Calculated properties

CdCr2SnO6 (R3) by SevenNet-0 (machine-learned potential) → C44 60.19 GPa, Poisson's ratio ν_H in the Hill approximation 0.330, longitudinal acoustic velocity (polycrystalline average) 6.170 km s⁻¹, polycrystalline shear wave velocity 3.107 km s⁻¹, Debye temperature (elastic) 457.5 K
rhombohedral BaSr₂Sc₄O₉ (R3̄m) by MACE-MPA-0 (machine-learned potential) → C44 23.36 GPa, Poisson's ratio ν_H in the Hill approximation 0.314, longitudinal acoustic velocity (polycrystalline average) 6.407 km s⁻¹, polycrystalline shear wave velocity 3.338 km s⁻¹, Debye temperature (elastic) 456.6 K
trigonal ZrP₂O₆H₂ (P3̄m1) by SevenNet-0+D3(BJ) (machine-learned potential) → C44 23.48 GPa, Poisson's ratio ν_H in the Hill approximation 0.216
hexagonal Zr₆CrSb₂ (P6̄2m) by PET-OMat-S (machine-learned potential) → C44 62.01 GPa, Poisson's ratio ν_H in the Hill approximation 0.304, longitudinal acoustic velocity (polycrystalline average) 4.780 km s⁻¹, polycrystalline shear wave velocity 2.537 km s⁻¹, Debye temperature (elastic) 302.9 K